Computed values

Task: estimate the optB88-vdW//rev-vdW-DF2 result for HCHO(a) → CH2(a) + O(a) on Ir(111) precovered with 1.9 hexafluoroacetylacetonato ligands/nm² (1.61 nm² cell, hfac: hexafluoroacetylacetonate) (remark: the same calculation in rev-vdW-DF2 missed its lab check on clean surfaces' barriers).
Answer: energy barrier for the surface reaction from the adsorbed initial state 1.19 eV and reverse reaction barrier with respect to separately adsorbed products 1.23 eV

Q: What does HSE06-D3(BJ)//r²SCAN+rVV10 with a ωB97M-V cluster correction give for the etch step (*N)SnF3 + HCl(g) → *NH + SnClF3(g) (HCl breaking the last Sn-N back bond; once the site has reacted with 2 HF; Sn in place of the reacting Si atom; the site also has a dative bond to *NH; the site also has a dative bond to *NH2) on β-Si3N4(0001) surface with 6.0 NH2 groups and 6.0 NH groups per nm² (cell area 1.50 nm²) (remark: not checked against measurements; a proton is already shared or passed in the adsorbed state)?
A: The initial-state adsorption energy E_ad (negative for binding) is -0.95 eV.

Q: What does LAK with a full core hole on r²SCAN geometries give for an O atom (neighbours Ga at 1.81 Å (which has 4 O), Ga at 1.82 Å (4 O), Ga at 1.92 Å (3 O); 3.01 Å from the defect) at an O vacancy (charge 0; the missing O was bonded to 3 Ga; nearest metals Ga at 1.6 Å, Ga at 1.6 Å, Ga at 2.7 Å, Ga at 3.1 Å and Ga at 3.6 Å) in amorphous Ga2O3 (remark: such values missed their lab check; a learned potential made the glass)?
A: The O K-edge XAS onset shift vs. the same atom in the defect-free structure is -0.45 eV and the defect-induced shift of the same atom's O K-edge absorption centroid is 0.13 eV.

Task: estimate the rev-vdW-DF2 result for Hf(MeCp)2 adsorbed on Si-terminated HfSi(210) (axes b < c < a).
Answer: Bader net charge Q_ads 0.26 e, Δφ on adsorption at 2.14 nm² per adsorbate -0.80 eV and highest unscaled harmonic adsorbate frequency ω_max 3149 1/cm

Task: estimate the PBEsol on HSE06 geometries result for Cd on Si's site in α-quartz SiO2 (P3221) (charge +2, spin 2, about C2 symmetry, nucleus: Si with 4 O at 1.60 to 1.63 Å, 3.44 Å from the atom with the most spin, mean of 2 alike) (remark: a lower, rearranged state exists; the ground state is unsure; the isotropic part lacks core polarization).
Answer: isotropic hyperfine constant a(²⁹Si) 1.34 MHz and A_dip(²⁹Si) (A∥ = A_iso + 2A_dip) -0.14 MHz

Task: estimate the DD-PBE0 on HSE06 geometries result for Ga on C's site in C (Fd-3m) (charge +1, spin 1, about C3v symmetry, nucleus: Ga with 4 C at 1.76 to 1.82 Å, part of the defect, 1.82 Å from the atom with the most spin) (remark: probably depends on the cell's size; the isotropic part lacks core polarization).
Answer: A_iso(⁶⁹Ga) -125 MHz and anisotropic part (A∥ − a_iso)/2 of the ⁶⁹Ga hyperfine interaction -33.3 MHz

Q: What does hybrid DFT (HSE06) give for near-interfacial V_O defect containing 2 added F atoms, a-SiO2 on a-InGaZnO4 (within non-crystalline SiO2, 0.3 Å from interface no. 1) (remark: one site in one model; involves a charge at which the stack's own anions bond to each other; this method missed its lab check)?
A: The ε(+2/+1) − E_VBM, a-InGaZnO4 is 0.03 eV.

Task: estimate the r²SCAN+rVV10 result for diffusion of the interstitial N in bulk θ-CuAl2 (remark: the same calculation in r2SCAN missed its lab check).
Answer: energy barrier for migration 1.77 eV

Q: What does DFT (PBEsol) give for Sn randomly substituted for W in tungsten (Im-3m) (6.0 for every 100 atomic sites of the perfect crystal)?
A: The crystal density is 18.9 g/cc and the volume change relative to the perfect crystal with the same number of lattice sites (uncertainty at least 0.5 percentage points) is 1.5 %.

Q: What does PBEsol ΔSCF on r²SCAN+rVV10 geometries give for a Cl atom (bonded to Ti; Cl-Ti 2.19 Å) of intact adsorbed TiCl4 on fluorinated monoclinic HfO2(001) surface with 7.6 bridging F atoms per nm² (adsorption density 0.95 nm⁻²) (remark: its lab check passed, but had no case like this; one of several forms of this termination; the surface is metastable, as it has a lower form)?
A: The E_B(Cl 2p3/2) (adsorbate-free surface E_vac = 0, calibrated to one experimental line) is 204.37 eV.

Q: What does HSE06 + transition-state theory with a kT/h prefactor give for an O vacancy close to the interface of polar 4H-SiC surfaces with nitrided SiO2 (2.1 Å into the amorphous SiO2 from interface 1, the Si face, (0001), of 4H-SiC against nitrided SiO2, total charge 0, reaction: Si-Si + HF → Si-F + H-Si) (remark: one path at one site in one model; an end point may not be fully relaxed; not checked against measurements)?
A: The decadic logarithm of the forward rate constant in 1/s, corrected for zero-point energy, at 125 °C is 2.4, the decadic logarithm of the forward rate constant in 1/s, corrected for zero-point energy, at 400 °C is 6.9, the log10 k_−1 (k_−1 in s⁻¹, reverse step, ZPE-corrected) at 125 °C is -27.8 and the log10 k_−1 (k_−1 in s⁻¹, reverse step, ZPE-corrected) at 400 °C is -10.9.

Q: What does HSE06-D3(BJ)//r²SCAN+rVV10 give for the reaction Hf* + 4 F* + 3 iPrOH(g) → Hf vacancy + HfF(OiPr)3(g) + 3 HF(g) at a top Hf atom (originally bonded to 6 F) on (100)-oriented HfF4 surface (1.52 nm² supercell) (remark: r2SCAN+rVV10 missed its lab check on which materials etch)?
A: The overall ΔE per removed atom is 4.26 eV.

Task: estimate the PW6B95-D3(BJ)//ωB97X-D3(BJ) result for the gas-phase ligand exchange PtH(CH3)2Cp + BH3 → PtH2(CH3)Cp + BH2CH3 (remark: not checked against measurements).
Answer: 298 K reaction enthalpy -76.9 kJ/mol

Task: estimate the hybrid DFT (HSE06) result for a Zr–Ca defect pair (ZrAl–CaAl) in α-alumina (charge +2, spin 1, about C1 symmetry, nucleus: Ca with 6 O at 2.06 to 2.37 Å, part of the defect, 4.08 Å from the atom with the most spin) (remark: the isotropic part lacks core polarization).
Answer: ⁴³Ca principal hyperfine constant A_1 (smallest in magnitude) -9.64 MHz, ⁴³Ca hyperfine tensor eigenvalue of intermediate absolute value -12.5 MHz and Ca-43 hyperfine principal value with the largest modulus -16.4 MHz

Task: estimate the transition-state theory on r²SCAN+rVV10 result for the reaction O-SiH(NMe2)2* + H2O → O-SiH(NMe2)(OH)* + HNMe2 (co-reactant's ligand exchange; following O-H* + SiH(NMe2)3 → O-SiH(NMe2)2* + HNMe2; the grafted Si is bonded to one O of the surface) on amorphous InGaZnO4 with 6.9 OH per nm² (1.16 nm² cell) (remark: this method missed its lab check on barriers; a higher saddle may lie on the way; one patch of a glass that a learned potential made).
Answer: log10 of the gas-surface reaction rate per available site (s⁻¹) at a reactant partial pressure of 1 Torr and 100 °C 0.0, log10 of the gas-surface reaction rate per available site (s⁻¹) at a reactant partial pressure of 1 Torr and 200 °C 0.4, log10 of the gas-surface reaction rate per available site (s⁻¹) at a reactant partial pressure of 1 Torr and 300 °C 0.7, log10 of the gas-surface reaction rate per available site (s⁻¹) at a reactant partial pressure of 1 Torr and 400 °C 0.9, log10(k_f/s⁻¹) at 100 °C starting from the adsorbed pre-reaction complex 0.8 and log10(k_f/s⁻¹) at 200 °C starting from the adsorbed pre-reaction complex 3.2

Q: What does RPBE//rev-vdW-DF2 give for Rh(chd)* + O* → Rh(cyclo[CH2CHCHCHCHCH])* + OH* on Rh(100) (chd: 1,3-cyclohexadiene) (remark: this method puts whole depositions too far uphill; a bond is so stretched that an adsorbate may be little more than its pieces)?
A: The surface reaction energy ΔE, each adsorbate in its own cell is -0.36 eV.

Task: estimate the DFT (PBEsol) result for P on the Si site at the Σ9 (221)[1-10] symmetric tilt GB in CaF₂-type CoSi2 (0.79 at/nm² of solute) (remark: not checked against measurements).
Answer: minimum E_seg with respect to an equivalent bulk CoSi2 site (negative if bound) -0.30 eV

Task: estimate the PBEsol on HSE06 geometries result for a Nb–Ge defect pair (NbZr–GeZr) in monoclinic zirconia (P2_1/c) (charge 0, spin 1/2, about C1 symmetry, nucleus: Zr with 7 O at 2.05 to 2.28 Å, 3.65 Å from the atom with the most spin) (remark: this charge is never the stable one).
Answer: N↑ − N↓ in the atom's Voronoi cell 0.014 electrons

Task: estimate the r²SCAN+rVV10 result for Ca/Zr co-substituted wurtzite GaN with cation-site fractions of 16.7% Ca and 16.7% Zr ((0001) film, -2% biaxial strain, one Ga32Ca8Zr8N48 SQS, single-domain) (remark: not checked against measurements).
Answer: piezoelectric stress constant e33 0.93 C/m², piezoelectric stress constant e31 -0.74 C/m², piezoelectric stress constant e15 -0.47 C/m² and e31,f piezoelectric coefficient of a substrate-clamped film -1.17 C/m²

Task: estimate the DFT (r2SCAN) result for an O atom (bonded to 1 In and 2 Ga; 2.73 Å from the defect) at an O vacancy holding one H (charge +1; as H on metal; the missing O was bonded to 1 In and 2 Ga; nearest metals Ga at 1.9 Å, Ga at 2.5 Å, In at 2.6 Å, In at 2.9 Å and Ga at 3.6 Å) in amorphous indium gallium oxide with an atomic In:Ga ratio of 2:1 (remark: such values missed their lab check; a learned potential made the glass).
Answer: C_Q (e²qQ/h) of ¹⁷O 5.49 MHz and η (EFG) 0.16

Q: What does DFT (LDA) give for a 6-layer stack of BN in Ab Bc Ab Bc Ca Ab stacking (sites labeled bottom to top, uppercase for anions and lowercase for cations) (remark: not checked against measurements; the LDA lacks long-range dispersion)?
A: The areal binding energy per interlayer interface is 10.28 meV/Å².

Task: estimate the PBEsol ΔSCF on r²SCAN+rVV10 geometries result for a surface Al atom (bonded to 3 N and F; 1.8 Å below the adsorbate-free surface's top heavy atom) beside intact adsorbed HNMe2 on AlN(0001), with three F for every four top Al atoms (coverage 1.00 per nm²) (remark: its lab check passed, but had no case like this; the slab has an unscreened polarization field; the slab's own field lowers the top's lines by roughly 0.55 eV against the substrate's; a bond of the surface opens).
Answer: Al 2p3/2 chemical shift referenced to the substrate's own Al 2p3/2 line 0.78 eV

Task: estimate the detailed balance with unit sticking on optB88-vdW//rev-vdW-DF2 result for AlH2Cl adsorbed on Al-terminated NiAl(100) (remark: the same calculation in rev-vdW-DF2 missed its lab check on binding energies).
Answer: common logarithm of the desorption rate coefficient k_des in s⁻¹ at 200 °C -10.6, common logarithm of the desorption rate coefficient k_des in s⁻¹ at 300 °C -5.9 and common logarithm of the desorption rate coefficient k_des in s⁻¹ at 400 °C -2.6

Task: estimate the r²SCAN ΔSCF on r²SCAN+rVV10 geometries result for an In atom (bonded to 3 Cl) of intact adsorbed InCl3 on bare TiN(100) (coverage 0.86 per nm²) (remark: not checked against measurements; partly dissociated, with a bond stretched by over 18%).
Answer: indium 3d5/2 chemical shift (initial-state part, relative to indium bonded to 3 Cl in InCl3 vapour, after adding the work function of the surface without adsorbates) -3.59 eV